{"compound": "InGaPAs", "space_group": "No. 8", "system": "V_As[0] (next to 1 Ga and 3 In), 36-atom cell, from the pure elements", "method": "PBE", "remark": "doubtful", "formation energy [eV]": 2.09}
{"compound": "InGaS3", "space_group": "R32", "system": "(10-10) surface, 3.7 Å film", "method": "PBE+D4", "EA [eV]": 4.60}
{"compound": "CaBe₂As₂", "space_group": "No. 164", "method": "HSE06", "calculated Eg^dir [eV]": 2.152}
{"compound": "TaNb5AsP5", "space_group": "Cm", "system": "neutral P interstitial, 36-atom cell, from the pure elements", "method": "PBE", "remark": "doubtful: it includes the strain energy of another functional's geometry", "formation energy [eV]": 3.25}
{"compound": "HgZn₃Te₂Se₂", "space_group": "No. 8", "method": "revPBE", "mh* (harmonic average over directions) [m0]": 0.159}
{"compound": "ordered Zr₀.₅Ti₀.₅Se₂", "space_group": "No. 10", "method": "r2SCAN", "remark": "doubtful: it includes the strain energy of another functional's geometry", "formation energy [eV atom⁻¹]": -1.40}
{"compound": "SrFe4Sb12", "space_group": "Im-3", "system": "Ru substituting for Fe, 25% Ru", "method": "PBE", "net spin magnetization integrated over the cell [Bohr magnetons]": 1.923, "largest atomic spin magnetic moment [Bohr magnetons]": 0.734}
{"compound": "CaAl₂Si₂(112̄0) surface", "space_group": "No. 164", "system": "6.2 Å film", "method": "PBE", "⟨dNN⟩ [Å]": 2.590, "slab thickness between the outermost nuclei [Å]": 4.545, "minimum atomic pair distance r_min [Å]": 2.465}